With rev-vdW-DF2, we obtain for PbSn<sub>2</sub>O<sub>3</sub> [No. 11] a mean interlayer d-spacing of 4.945 Å.